Calculated properties

According to PBEsol ΔSCF on r²SCAN+rVV10 geometries, an F atom (bonded to Si of the surface) of reacted SiMe3F (split into C3H9Si (on Si) and F (on Si)) on clean NiSi(010) (Pnma setting, b the shortest axis) (surface concentration Γ = 0.89 nm⁻²) (remark: its lab check passed, but had no case like this; the thin slab distorts; the surface is metastable, as it has a lower form; other products may be lower) has a F 1s core-level binding energy relative to E_F (calibrated against one experimental peak) of 685.15 eV.
According to ωB97M-V//ωB97X-D3(BJ), the reaction RhBr⁺(g) → Rh⁺(g) + Br(g) (remark: not checked against measurements; includes a large, rough spin-orbit shift; an atom's spin-orbit lowering may be too small) has a reaction energy for dissociation at 0 K of 1.53 eV.
At the r²SCAN+rVV10 level, InP(110) (initially clean) + 8.2 HF(ads) per nm² (simulation cell with a 1.47 nm² cross-section parallel to the surface) (remark: a rebuilt layer, which a real surface needn't reach; from a provisional projection) shows a bond-averaged F–In ICOHP for added F with 2-fold In coordination and at least one bonded In more than 0.6 Å above it of -3.14 eV and a mean ICOBI per F–In bond for added F coordinated to 2 In and lying more than 0.6 Å below at least one of them of 0.32.
According to HSE06 (relaxed in HSE06), amorphous indium zinc oxide (In:Zn = 1:5 in atomic ratio) with interstitial oxygen (at a site where it rests at charge 0 as a peroxide ion, with O bonded to In at 2.16 Å, In at 2.21 Å, and O bonded to Zn at 1.97 Å, Zn at 2.00 Å) (remark: a learned potential made the glass; not checked against measurements, and a related check on crystals missed; the RPA puts such levels lower in energy; one site in one model) has a transition level ε(0/-2) measured down from the CBM of 0.80 eV.
According to ωB97X-D3(BJ), the gas-phase formation of RuHF4 and BH2F from RuF5 and BH3 via ligand exchange has a new Ru–H bond length in the first product of 1.55 Å, a Ru-H Mayer BO (bond formed, product 1) of 0.93, a partial atomic charge (Hirshfeld) on Ru in product 1 of 0.88 e, a r_B–F (new bond in product 2) of 1.32 Å, a B-F Mayer BO (bond formed, product 2) of 1.21 and a q(B) (Hirshfeld, second product) of 0.26 e.
At the r²SCAN + dilute-defect thermodynamics level, orthorhombic HfSi2 in Cmcm (Hf excess of 0.2 at.%) (remark: this method missed its lab check on diffusion in compounds) shows an effective activation energy for Si vacancy-mediated diffusion along the a axis at 300 °C (formation + migration) of 1.55 eV, an Arrhenius activation energy of D_a for the Hf antisite-vacancy pair at 300 °C, including defect formation and migration of 2.89 eV and an apparent activation energy of a-axis diffusion by the Si interstitial mechanism at 300 °C, including defect formation and migration of 4.97 eV.
At the r2SCAN level, cobalt diffusing by the vacancy mechanism in cubic RuAl in Pm-3m (substituting for Al, as a complex with a vacant Al site) (remark: not checked against measurements; an upper bound; activation energies built on it missed their lab check) shows a 3D migration barrier of 3.66 eV and a highest saddle-point energy for solute jumps, relative to the most stable solute–vacancy pair of 1.55 eV.
According to harmonic transition-state theory on optB88-vdW//rev-vdW-DF2, the reaction cyclo[C(C(CH)(CH3))CHCHC(CH3)CHCH]* + O* → cyclo[C(C(CH)(CH3))CHCHC(CH2)CHCH]* + OH* on Ru(10-11) (remark: the same calculation in rev-vdW-DF2 missed its lab check on barriers) has a log10 of the forward rate coefficient in s⁻¹ per surface site at 200 °C, for unit coverages of the reactants of 0.9, a log10 of the forward rate coefficient in s⁻¹ per surface site at 300 °C, for unit coverages of the reactants of 2.9, a log10 of the forward rate coefficient in s⁻¹ per surface site at 400 °C, for unit coverages of the reactants of 4.4 and a 300 °C reverse rate constant per site at unit coverages, log10(k/s⁻¹) of 4.0.